With OFR2, we obtain for Ga2Sb2Se3Te3 [Imm2] (remark: doubtful: it includes the strain energy of another functional's geometry) a ΔHf of -0.10 eV atom⁻¹.